First-principles data

KLiCeBr5 (space group C2/c) | r²SCAN+U | highest spin moment in any atom-centred sphere: 1.01 Bohr magnetons | average spin splitting in the highest 1 eV of occupied states: 0.000 eV | avg. spin splitting (CBM to CBM + 1 eV): 0.002 eV | E(best non-AM order) − E(best AM order): 0.0 meV per magnetic atom
LiScTl2 (space group P4/mmm) | DFT (r2SCAN) | real relative permittivity (n² − k²) at 633 nm: -7.7 | imaginary part of the dielectric constant at a wavelength of 633 nm: 26
RbAu2In2 (space group C2/m) | DFT (r2SCAN) | ε2^inter(0.5 eV): 37 | ε2^inter(0.75 eV): 39 | ε2^inter(1 eV): 42 | ε2^inter(1.25 eV): 25 | ε2^inter(1.5 eV): 20 | ε2^inter(2 eV): 10
CsTlCeCl6 (space group P-31c) | r²SCAN+rVV10 | theoretical Eg^dir (with SOC): 1.40 eV
Y4Ni3Si (space group Pmm2) | DFT (r2SCAN) | Vzz at the Si nucleus: -1.17 ×10²¹ V/m² | quadrupole asymmetry parameter for silicon: 0.07
RbCoAsF6 (space group P1) | r²SCAN+U shifted to the HSE06 gap | n (λ = 589 nm, E at 26° to b): 1.49 | refractive index at 589 nm at 28° to the c axis: 1.49 | real part of the refractive index at 589 nm with the electric field 26° off the a axis: 1.52
La8Pd4O21 (space group P63cm) | DFT (r2SCAN) | avg. Bader charge (La): 2.17 e | avg. Bader charge (Pd): 1.49 e | avg. Bader charge (O): -1.11 e
Ba2Sn8Bi (space group P-1) | DFT (r2SCAN) | formation energy from the elements: -0.3 eV atom⁻¹
K2LiRhBr6 (space group P-3m1) | r²SCAN+rVV10 | absolute value of eQV_zz/h at the lithium nucleus: 0.020 MHz | highest NQR transition frequency for Li: 0.010 MHz | Vzz at the Rh nucleus: 0.75 ×10²¹ V/m² | quadrupole asymmetry parameter for rhodium: 0.00 | Vzz at the Br nucleus: 37.1 ×10²¹ V/m² | quadrupole asymmetry parameter for bromine: 0.09
Am6MoO12 (space group R-3) | hybrid DFT (HSE06) | theoretical minimum direct energy gap: 1.19 eV
HfRu3B (space group Pm-3m), 99Ru Mössbauer spectrum | DFT (r2SCAN) | δIS (Ru, rel. to Ru metal): -0.18 mm/s | nuclear quadrupole coupling constant of ruthenium: -0.70 mm/s | Vzz at the Ru nucleus: -9.00 ×10²¹ V/m² | quadrupole asymmetry parameter for ruthenium: 0.00
FrLuMnSe3 (space group Cmcm) | r²SCAN+rVV10 | hole effective mass along the b axis: 2.1 m0 | effective hole mass along the crystallographic c axis: 5.0 m0 | hole effective mass along [100]: 6.3 m0